Simulation summary

AlH2Br on Mo(110) | detailed balance with unit sticking on r2SCAN+rVV10//rev-vdW-DF2 (remark: the same calculation in rev-vdW-DF2 missed its lab check on binding energies; some starts fell apart, so it may be short-lived) | log10 of the desorption rate constant in s⁻¹ (200 °C): -19.6 | log10 of the desorption rate constant in s⁻¹ (300 °C): -13.3 | log10 of the desorption rate constant in s⁻¹ (400 °C): -8.9
pair of neutral Se and Ba atoms in vacuum, lowest state found, impact parameter b = 0, vs. E_cm | scalar-relativistic r2SCAN (remark: not checked against measurements) | distance of closest approach (at 1 eV): 2.004 Å | distance of closest approach (at 3 eV): 1.931 Å | distance of closest approach (at 10 eV): 1.766 Å | distance of closest approach (at 30 eV): 1.527 Å | distance of closest approach (at 100 eV): 1.218 Å | distance of closest approach (at 300 eV): 0.936 Å
Si, Ti substitutional, charge -1, spin 1/2, about D2d symmetry, nucleus: Si with 4 Si at 2.35 to 2.36 Å, 7.71 Å from the atom with the most spin, mean of 4 alike | DD-PBE0 on HSE06 geometries (remark: sensitive to the k-mesh; the isotropic part lacks core polarization) | isotropic ²⁹Si hyperfine coupling a: 0.77 MHz | axial ²⁹Si hyperfine coupling b (A∥ = a + 2b): 0.10 MHz
reaction Cu(NH2)2(g) → Cu(NH2)(g) + NH2(g) | B2GP-PLYP-D3(BJ)//ωB97X-D3(BJ) (remark: not checked against measurements; the double hybrid and the other functionals disagree) | bond dissociation energy at 0 K: 1.90 eV
amorphous In-Ga-Zn-O (In:Ga:Zn = 2:1:1), O atom (neighbours Ga at 1.82 Å (which has 4 O), In at 2.11 Å (5 O), In at 2.23 Å (6 O)), defect-free, melt-quenched sample 1, broadened by 1 eV, energy scale aligned to the experimental peak of ZnO | LAK with a full core hole on r2SCAN geometries (remark: not checked against measurements; a learned potential made the glass) | peak cross-section of the O K-edge absorption (1st of 2 peaks): 0.95 Mb | peak cross-section of the O K-edge absorption (2nd of 2 peaks): 0.84 Mb
one excess Tl atom in methyl-terminated silicate glass (SiCOH) having 2 methyl groups per 3 Si atoms, mean of per-cell minimum-energy sites | r2SCAN+rVV10 on r2SCAN geometries (remark: not checked against measurements; the glass is a bond-switching model; charge or spin leaves the guest in some cells; inside a band) | transition level above valence band (+2/+1): -1.15 eV
AlI2 adsorbed on the Al/Ir termination of IrAl(110) | rev-vdW-DF2 (remark: some starts fell apart, so it may be short-lived) | net Bader charge on the adsorbate: 0.69 e | work function change on adsorption (one adsorbate per 1.02 nm²): -0.14 eV | highest harmonic wavenumber of the adsorbate: 448 cm-1
the gas-phase dissociative ionization e⁻ + FeF(CO)2 → FeF(CO) + CO⁺ + 2 e⁻ | r2SCAN-D4//ωB97X-D3(BJ) (remark: not checked against measurements; a ground state's spin is unsure) | thermochemical threshold energy at 0 K: 14.88 eV
the gas-phase protolysis ZrF4 + HI → ZrF3I + HF | PBE0-D3(BJ)//ωB97X-D3(BJ) (remark: the same calculation in ωB97M-V missed its lab check on activation energies; the saddle lies below the separated products) | activation enthalpy at 298 K (from separated reactants, singlet path): 23.1 kJ/mol
amorphous In-Ga-Zn oxide (In:Ga:Zn = 1:3:6), O atom (neighbours Zn at 1.91 Å (which has 3 O), Zn at 1.93 Å (4 O), Zn at 2.00 Å (4 O), Zn at 2.01 Å (3 O); 3.84 Å from the defect) at an O vacancy holding one H (charge 0; as H on metal; the missing O was bonded to 1 Ga and 3 Zn; nearest metals Zn at 1.8 Å, Ga at 1.9 Å, Zn at 2.2 Å, Zn at 2.7 Å and Zn at 3.5 Å) | HSE06 on r2SCAN geometries (remark: not checked against measurements; a learned potential made the glass; it may ionize in a larger cell; this form is never the stable one in HSE06) | isotropic ¹⁷O hyperfine coupling: -97.0 MHz | principal ¹⁷O hyperfine value (smallest in size): -84.0 MHz | principal ¹⁷O hyperfine value (middle in size): -84.0 MHz | principal ¹⁷O hyperfine value (largest in size): -122 MHz
the gas-phase reaction Al(CH2CHCH2)(C2H5)2 → AlH(CH2CHCH2)(C2H5) + C2H4 | CCSD(T)//PBE0-D3(BJ) (remark: the same calculation in ωB97M-V missed its lab check on main-group barriers; a bond opens before this saddle, over an unknown barrier) | activation enthalpy at 298 K (one step): 133.6 kJ/mol
the gas-phase reaction La(NEt2)3 → LaH(NEt2)2 + EtN=CHMe | transition-state theory on PBE0-D3(BJ) (remark: not checked against measurements; the saddle lies below the separated products) | log10 of the high-pressure rate constant in s⁻¹ (200 °C): 0.4 | log10 of the high-pressure rate constant in s⁻¹ (300 °C): 4.0 | log10 of the high-pressure rate constant in s⁻¹ (400 °C): 5.6
the gas-phase dissociative electron attachment e⁻ + GaMeCl2 → GaCl2 + CH3⁻ | B2GP-PLYP-D3(BJ)//ωB97X-D3(BJ) (remark: not checked against measurements) | thermochemical threshold energy at 0 K: 3.22 eV
cristobalite-like GeSe2 [I-42d, #122], In substitutional on Ge | r2SCAN+rVV10 with HSE06 band edges + a polaron self-interaction correction (remark: may be too deep; this method missed its lab check) | transition level above valence band (0/-1): 0.43 eV | transition level below conduction band (0/-1): 1.94 eV
LiC6 [P6/mmm], r2SCAN structure | PBEsol + Boltzmann transport with a constant relaxation time (remark: the same calculation in r2SCAN missed its lab check on Hall coefficients for a constant mean free path; so anisotropic that a polycrystal's value can lie far from the mean) | ordinary weak-field Hall coefficient at 295 K (negative if electron-like) (field along a): -2.71 ×10⁻¹⁰ m³/C | ordinary weak-field Hall coefficient at 295 K (negative if electron-like) (field along c): 0.562 ×10⁻¹⁰ m³/C | ordinary weak-field Hall coefficient at 295 K (negative if electron-like) (averaged over directions): -1.62 ×10⁻¹⁰ m³/C
pair of neutral Br and Mo atoms in vacuum, Φ = V/V_C, with V_C the bare-nucleus Coulomb repulsion, lowest electronic state found | scalar-relativistic r2SCAN (remark: not checked against measurements) | screening function (2.2 Å apart): -0.000304
hydrogenated amorphous silicon, with 10% H (modelled as H12Si108), reaction Si-H + H2O → Si-OH + H2 of one molecule with one Si-H bond, at one 1.5 Å bond picked for a low transition state, with the attacked Si bonded to H at 1.50, Si at 2.30, Si at 2.32 and Si at 2.32 Å, and the leaving H to 1 Si | PBE0-D3(BJ) on r2SCAN+rVV10 geometries (remark: a learned potential made the glass) | calculated gap of the cell at Γ (before the molecule comes): 2.33 eV | calculated gap of the cell at Γ (with the molecule beside it, before it reacts): 2.32 eV | calculated gap of the cell at Γ (at the transition state): 2.27 eV | calculated gap of the cell at Γ (in the product): 2.35 eV
Si4O5N2 glass, one CO2 molecule, diffusion bottleneck of a single cell, in an Si6N3O3 ring, centered 1.77 Å from the closest atom of the guest-free glass, closest contact d(C–O) = 2.40 Å | transition-state theory on r2SCAN+rVV10 (remark: not checked against measurements; a learned potential made the glass; for the intact gas, which may also react with the glass; uncertain by an order of magnitude or more; a real film may be far more permeable) | log10 of the permeability in mol/(m s Pa) (that cell's, dilute gas, 25 °C): -38.6 | log10 of the permeability in mol/(m s Pa) (that cell's, dilute gas, 200 °C): -30.3 | log10 of the permeability in mol/(m s Pa) (that cell's, dilute gas, 400 °C): -26.0 | log10 of the permeability in mol/(m s Pa) (that cell's, dilute gas, 900 °C): -21.6
(111) surface of TiN with a full oxygen overlayer where the next nitrogen layer would lie and hydrogen on every third oxygen atom, reacted O2 (turned into HO2 (with H from the slab, on Ti)), surface concentration Γ = 1.08 nm⁻² | r2SCAN on r2SCAN+rVV10 geometries (remark: an idealized termination; other products may be lower) | work function with the adsorbate: 3.84 eV
Si DB with N_2O backbonding near the Si4O5N2/Si(001) interface, 1.9 Å into the amorphous Si4O5N2 from interface 1, total charge 0, reaction: Si• + NH3 → Si-NH2 + H | LC-ωPBE + transition-state theory with a kT/h prefactor (remark: one path at one site in one model; the bonds that change differ from those named; the released atom ends up bonded, not free; not checked against measurements) | log10 of the zero-point-corrected reverse rate per second (at 125 °C): -5.7 | log10 of the zero-point-corrected reverse rate per second (at 400 °C): 2.1
amorphous Al2O3 with 7.2 OH/nm², MoO2Br2 adsorbed on a full inhibitor layer of aniline (bound by aniline + OH* → C6H6N* + H2O; 4.5 per nm²), less one molecule per cell,, 1.11 nm² periodic slab, gas held at 10 Pa | transition-state theory on HSE06-D3(BJ)//r2SCAN+rVV10 (remark: not checked against measurements; one patch of a glass that a learned potential made; the slab has a lower form; with estimated vibrations) | log10 of the equilibrium fractional coverage by the intact molecule, ignoring reactions (400 °C): -7.1
an isolated pair of neutral Fe and Cd atoms, lowest electronic state found, relative to the separate atoms | scalar-relativistic Hartree-Fock (remark: not checked against measurements) | interaction energy (0.7 Å apart): 591.1 eV | interaction energy (0.8 Å apart): 354.5 eV | interaction energy (0.9 Å apart): 225.6 eV | interaction energy (1 Å apart): 148.4 eV | interaction energy (1.1 Å apart): 99.41 eV | interaction energy (1.2 Å apart): 67.78 eV
gas-phase addition pathway from MoO2Cl2 + SiH2Cl2 to MoO(SiH2ClO)Cl3 | transition-state theory with Eckart tunneling on ωB97M-V//ωB97X-D3(BJ) (remark: not checked against measurements; may be far slower at low pressure) | log10 of the rate constant in cm³ molecule⁻¹ s⁻¹ (100 °C, high-pressure limit): -26.5 | log10 of the rate constant in cm³ molecule⁻¹ s⁻¹ (200 °C, high-pressure limit): -24.1 | log10 of the rate constant in cm³ molecule⁻¹ s⁻¹ (300 °C, high-pressure limit): -22.5 | log10 of the rate constant in cm³ molecule⁻¹ s⁻¹ (400 °C, high-pressure limit): -21.4
amorphous Ga-Zn-O with Ga:Zn = 1:2, Zn atom (bonded to 4 O and 1 H; to 4 O without the defect; 1.72 Å from the defect) at interstitial H (charge -1; as H on metal; nearest metals Zn at 1.7 Å, Zn at 1.7 Å, Zn at 2.6 Å, Ga at 2.6 Å and Zn at 3.4 Å) | r2SCAN (remark: not checked against measurements; a learned potential made the glass; usually not the lowest form at this charge; without the cell's charged background, about 0.2 eV higher per unit of positive charge; with the core hole its sign may differ) | initial-state Zn 1s binding-energy shift (relative to its element's mean in the defect-free film): 0.13 eV | initial-state Zn 1s binding-energy shift (relative to the same atom without the defect): -0.16 eV